{"formula": "hydroxylated rutile SnO2(110), with 4.7 terminal OH and 4.7 bridging OH per nm², after adsorbing 3.1 HCl per nm²", "case": "removal of one surface atom as H2O(g), 1.29 nm² cell", "xc": "rev-vdW-DF2//r2SCAN+rVV10", "remark": "not checked against measurements; an upper bound; sensitive to the slab's thickness", "removal energy at the easiest site found, with any ligands taken from the surface [eV]": 0.77}
{"formula": "low-density a-InGaZnO₄ model with ρ = 4.75 g·cm⁻³", "case": "Ga atom (bonded to 4 O; 2.82 Å from the defect) at interstitial H (charge +1; as a hydroxyl; nearest metals In at 2.8 Å, In at 2.8 Å, Ga at 2.8 Å, In at 2.9 Å and Ga at 2.9 Å)", "xc": "LAK on r2SCAN geometries", "remark": "such values missed their lab check; a learned potential made the glass", "C_Q (e²qQ/h) of ⁷¹Ga [MHz]": 20.6}
{"formula": "amorphous SiO2 with 4.1 OH per nm²", "case": "reaction [C2H3O2]* + CoCp2 → C5H5* + [C2H3O2]Co(C5H5) (CoCp2 = bis(cyclopentadienyl)cobalt) at a full inhibitor layer of acetic acid (bound by AcOH + OH* → C2H3O2* + H2O; 3.4 per nm²), less one molecule per cell,, 1.45 nm² cell", "xc": "rev-vdW-DF2//r2SCAN+rVV10", "remark": "not checked against measurements; a higher saddle may lie on the way; from a constrained structure, not a true saddle; one patch of a glass that a learned potential made; the slab has a lower form", "energy of the transition state with respect to the separated reactants [eV]": 1.53, "ΔE‡ (from the adsorbed state) [eV]": 2.10}
{"formula": "Mg-Zr co-doped wurtzite GaN with 16.7% Mg and 16.7% Zr on the cation sites", "case": "(0001) film at -2% biaxial strain, one quasi-random Ga32Mg8Zr8N48 cell", "xc": "PBEsol", "remark": "the same calculation in r2SCAN+rVV10 missed its lab check", "high-frequency dielectric constant perpendicular to the c axis": 6.22, "ε_∞,∥": 6.48}
{"formula": "the gas-phase ion-pair formation e⁻ + IrHCl3 → IrCl3⁺ + H⁻ + e⁻", "xc": "CCSD(T)//ωB97X-D3(BJ)", "remark": "not checked against measurements; a ground state's spin is unsure", "E_th (thermochemical, 0 K) [eV]": 11.36}
{"formula": "aqueous equilibrium [Ce(H2O)9]⁴⁺ + Cl⁻ ⇌ [CeCl(H2O)7]³⁺ + 2 H2O", "xc": "ωB97M-V/C-PCM//B3LYP-D4 with no outer waters", "remark": "the same calculation in ωB97M-V/SMD missed its lab check", "base-10 logarithm of the binding constant K at 25 °C": 12.9}
{"formula": "bare W(110)", "case": "full inhibitor layer of acetone (bound by acetone → C3H5O* + ½ H2), 1.48 nm² cell, 4.7 molecules per nm²", "xc": "RPBE//r2SCAN+rVV10", "remark": "r2SCAN+rVV10 missed its lab check on layers' densities and losses", "reaction energy per molecule, averaged over the layer [eV]": -0.12, "reaction energy of re-inserting the least stable molecule into the layer [eV]": 0.37}
{"formula": "gas-phase reaction HfI(OMe)3 → Hf(OMe)3 + I", "xc": "ωB97M-V//PBE0-D3(BJ)", "remark": "not checked against measurements", "BDE at 298 K [kJ/mol]": 366.4, "ΔG (298 K, 1 bar) [kJ/mol]": 315, "ΔG (500 K, 1 bar) [kJ/mol]": 279, "ΔG (700 K, 1 bar) [kJ/mol]": 242}
{"formula": "the second intermediate in the aqueous cleavage of the Si-N bond of Si(NH2)3-NH2 (a cluster model of silicon nitride) by water (helped by NH3)", "case": "3 further explicit waters, etchant at 1 mol/L, associative path; at this point: adduct", "xc": "ωB97M-V/SMD//B3LYP-D4", "Wiberg bond index of the Si–N bond to the leaving group": 0.69, "partial charge on the central Si from IAO population analysis [e]": 1.71, "net atomic charge of the leaving N from IAO population analysis [e]": -1.00, "Wiberg bond index of the newly formed Si–O bond": 0.58}
{"formula": "sulfur-doped GaAs (F-43m) with a dopant concentration of 3.4×10²⁰ atoms/cm³ (1.56% of the arsenic replaced)", "case": "periodic array of neutral dopants, at the undoped r2SCAN lattice, no spin-orbit coupling", "xc": "TASK on r2SCAN geometries", "remark": "not checked against measurements", "electron–dopant scattering potential (rms matrix element × cell volume) for states 0.96 Å⁻¹ apart and 0.43 eV from the band edge [eV Å³]": 160}
{"formula": "Ru(0001) (clean surface)", "case": "reaction Si(nPr)Cl3 → SiC3H7* + Cl* + Cl* + Cl* (Si(nPr)Cl3 = trichloro(propyl)silane), 1.01 nm² cell", "xc": "optB88-vdW//r2SCAN+rVV10", "remark": "not checked against measurements", "ΔE_r for forming the adsorbed products from the non-interacting reactants, with the surface annealed [eV]": -3.92}
{"formula": "bare Ir(111) slab", "case": "C atom (in C14H17Ru; bonded to H, 2 C and Ru; one of 7 alike) of the adsorbed product of the step Ru(EtCp)2 → C14H17Ru* + H* (Ru(EtCp)2 dissociates at a C-H bond of an ethyl's CH3), coverage 0.98 per nm²", "xc": "r2SCAN ΔSCF on r2SCAN+rVV10 geometries", "remark": "its lab check passed, but had no case like this; the product may have lower forms; a charge-transfer final state, so the main line may lie higher", "carbon 1s electron binding energy below the Fermi level after calibration against a single experimental peak [eV]": 284.69}
{"formula": "gaseous VO(OiPr)", "case": "name: isopropoxooxovanadium", "xc": "binary-encounter-Bethe (BEB) theory on Hartree-Fock orbitals with an ωB97M-V threshold", "remark": "not checked against measurements; its ionization threshold is unsure; Hartree-Fock's electronic state may differ from DFT's", "Maxwellian EII rate coefficient at kT_e = 2 eV [m³/s]": 3.5e-16, "Maxwellian EII rate coefficient at kT_e = 3 eV [m³/s]": 2.6e-15, "Maxwellian EII rate coefficient at kT_e = 5 eV [m³/s]": 1.7e-14, "Maxwellian EII rate coefficient at kT_e = 10 eV [m³/s]": 9.2e-14}
{"formula": "gaseous SnMe3Et", "xc": "PBE0-D3(BJ)", "permanent dipole moment [D]": 0.15, "E_HOMO [eV]": -7.18, "calculated HOMO–LUMO gap [eV]": 6.84, "ZPE [kJ/mol]": 452.8, "standard molar entropy at 298 K [J/(mol K)]": 449, "harmonic IR peak position of the most intense band [1/cm]": 776}
{"formula": "gas-phase dissociative ionization e⁻ + MgEtCl → MgEt + Cl⁺ + 2 e⁻", "xc": "CCSD(T)//ωB97X-D3(BJ)", "remark": "not checked against measurements", "E_th (thermochemical, 0 K) [eV]": 17.80}
{"formula": "wurtzite-type GaN with yttrium substituted on 8.33% of the cation sites", "case": "(0001) film at 0% biaxial strain, one quasi-random Ga44Y4N48 cell", "xc": "r2SCAN", "remark": "the same calculation in r2SCAN+rVV10 missed its lab check", "high-frequency dielectric constant perpendicular to the c axis": 5.58, "ε_∞,∥": 5.72}